According to DFT-HSE06, Fe on Ga's site next to Si on Ga's site in beta-Ga2O3 in C2/m (charge +1, spin 5/2, on the Ga site with 4 O at a mean 1.84 Å and the Ga site with 6 O at a mean 2.00 Å, about Cs symmetry, nucleus: Ga with 4 O at 1.83 to 1.87 Å, 3.34 Å from the atom with the most spin, mean of 2 alike) (remark: the isotropic part lacks core polarization) has a smallest-magnitude principal value of the ⁶⁹Ga hyperfine tensor of 2.91 MHz, a gallium-69 hyperfine parameter along the principal axis of second-strongest coupling of 3.40 MHz and a ⁶⁹Ga principal hyperfine coupling constant (largest in magnitude) of 5.37 MHz.
According to DFT-HSE06, Ga_P in gallium phosphide (charge 0, spin 1, about C3v symmetry, nucleus: Ga with 4 Ga at 2.35 to 2.50 Å, part of the defect and with the most spin) (remark: the ground state is unsure; the isotropic part lacks core polarization) has a smallest-magnitude principal value of the ⁶⁹Ga hyperfine tensor of -47.3 MHz, a gallium-69 hyperfine parameter along the principal axis of second-strongest coupling of -47.3 MHz and a ⁶⁹Ga principal hyperfine coupling constant (largest in magnitude) of -185 MHz.
At the DFT-HSE06 level, Os_Ga in gallium nitride (charge +3, spin 1, about C3v symmetry, nucleus: Ga with 4 N at 1.92 to 2.08 Å, 3.29 Å from the atom with the most spin, mean of 3 alike) (remark: the isotropic part lacks core polarization) shows a smallest-magnitude principal value of the ⁶⁹Ga hyperfine tensor of 0.35 MHz, a gallium-69 hyperfine parameter along the principal axis of second-strongest coupling of 0.48 MHz and a ⁶⁹Ga principal hyperfine coupling constant (largest in magnitude) of 11.6 MHz.
According to DFT-HSE06, the (Si_Al + Ga_Al) complex in θ-alumina (charge 0, spin 1/2, on the Al site with 4 O at a mean 1.77 Å and the Al site with 4 O at a mean 1.77 Å, about C1 symmetry, nucleus: Ga with 4 O at 1.84 to 1.95 Å, part of the defect, 2.56 Å from the atom with the most spin) (remark: this charge is never the stable one; the isotropic part lacks core polarization) has a smallest-magnitude principal value of the ⁶⁹Ga hyperfine tensor of 1611 MHz, a gallium-69 hyperfine parameter along the principal axis of second-strongest coupling of 1617 MHz and a ⁶⁹Ga principal hyperfine coupling constant (largest in magnitude) of 1765 MHz.